Simulation summary

- D024 ZrPt3 (P6_3/mmc, no. 194), Ta-on-Zr substitution (site 2 of 2), 1/8 substitution: HSE06 N(E) within ~0.4 eV of E_F 0.158 states/eV per atom